Calculated properties

1. C11b Al2Fe (110), 8.4 Å film: DFT-PBEsol (remark: doubtful) mean distance to the nearest neighbour 2.444 Å, distance between the film's outermost nuclei 6.410 Å, shortest distance between two atoms 2.413 Å
2. rhombohedral CoO2Pt (11-20) (space group R-3m), 4.2 Å film: DFT-PBEsol mean distance to the nearest neighbour 1.865 Å, distance between the film's outermost nuclei 2.781 Å, shortest distance between two atoms 1.827 Å
3. rhombohedral CIn2S (11-20) (space group R3m), 5.8 Å film: DFT-PBE mean distance to the nearest neighbour 2.260 Å, distance between the film's outermost nuclei 4.181 Å, shortest distance between two atoms 2.131 Å
4. trigonal ordered ZnS0.5Se0.5 (11-20) (space group P3m1), 3.9 Å film: DFT-PBEsol mean distance to the nearest neighbour 2.274 Å, distance between the film's outermost nuclei 2.479 Å, shortest distance between two atoms 2.239 Å
5. rhombohedral PtRh (10-10) (space group R-3m), 3.9 Å film: DFT-PBEsol mean distance to the nearest neighbour 2.624 Å, distance between the film's outermost nuclei 2.830 Å, shortest distance between two atoms 2.556 Å
6. monoclinic Fe5Mn (100) (space group P2/m), 9.6 Å film: DFT-PBEsol (remark: doubtful) mean distance to the nearest neighbour 2.301 Å, distance between the film's outermost nuclei 8.542 Å, shortest distance between two atoms 2.130 Å
7. rutile ruthenia (100), 8.9 Å film: DFT-PBEsol mean distance to the nearest neighbour 1.906 Å, distance between the film's outermost nuclei 8.607 Å, shortest distance between two atoms 1.882 Å
8. monoclinic ordered W0.5Mo0.5Te2 (space group Cm), 2D slab, 2 layers: PBE+D3(BJ) mean distance to the nearest neighbour 2.720 Å, height between the outermost atoms 10.53 Å, mean spacing of the layers 6.884 Å
9. tetragonal As2Cu2Sr (101) (space group I4/mmm), 11.6 Å film: DFT-PBEsol mean distance to the nearest neighbour 2.544 Å, distance between the film's outermost nuclei 10.57 Å, shortest distance between two atoms 2.322 Å
10. trigonal AsBiGaIn (11-20) (space group P3m1), 4.3 Å film: DFT (LDA) mean distance to the nearest neighbour 2.502 Å, distance between the film's outermost nuclei 2.952 Å, shortest distance between two atoms 2.389 Å
11. zircon lutetium vanadate (110), 10.0 Å film: DFT-r2SCAN mean distance to the nearest neighbour 1.790 Å, distance between the film's outermost nuclei 9.390 Å, shortest distance between two atoms 1.695 Å
12. cubic CoNiSi (110) (space group F-43m), 3.8 Å film: DFT-PBE mean distance to the nearest neighbour 2.304 Å, distance between the film's outermost nuclei 2.363 Å, shortest distance between two atoms 2.294 Å
13. MgIn, (110) film, about 9 Å thick ({100} on the underlying cubic axes), with Al for the outermost In: DFT-PBEsol mean distance to the nearest neighbour 3.034 Å, height between the outermost atoms 6.865 Å, distance from a replaced site to the nearest atom of the rest of the film 3.008 Å
14. Tl2PbSnTe4 (space group C2/m), (100) surface, 7.4 Å film: DFT-PBEsol mean distance to the nearest neighbour 3.039 Å, distance between the film's outermost nuclei 6.526 Å, shortest distance between two atoms 2.948 Å
15. D022 vanadium trialuminide (100), 7.5 Å film: DFT-PBEsol mean distance to the nearest neighbour 2.643 Å, distance between the film's outermost nuclei 5.769 Å, shortest distance between two atoms 2.580 Å
16. orthorhombic CoGeNiSi (010) (space group Pmn21), 5.3 Å film: DFT-PBE mean distance to the nearest neighbour 2.346 Å, distance between the film's outermost nuclei 4.645 Å, shortest distance between two atoms 2.311 Å